DFT results

Formula & Symmetry & Theory & Result \\
\hline
Mo3S4 & R-3 & r²SCAN & σ$_{abs}$/V for a small spherical nanoparticle in water at λ = 400–700 nm 12 μm²/μm³; σ$_{abs}$/V for a small spherical nanoparticle in water at λ = 700–1350 nm 5.1 μm²/μm³ \\
triclinic C$_{13}$H$_{10}$Cl$_2$O$_3$S & P$\bar{1}$ & r2SCAN+rVV10 & electric field gradient V$_{zz}$ at S 8.58 ×10²¹ V/m²; EFG asymmetry parameter η at the S site 0.13; S NQCC (absolute value) 14.4 MHz; highest NQR transition frequency for S 7.22 MHz \\
triclinic C$_{20}$H$_{32}$Cl$_2$CuN$_4$O$_{12}$ & P$\bar{1}$ & HSE & calculated energy band gap 2.66 eV \\
triclinic CaH$_4$As$_2$O$_8$ & P$\bar{1}$ & HSE & calculated energy band gap 6.09 eV \\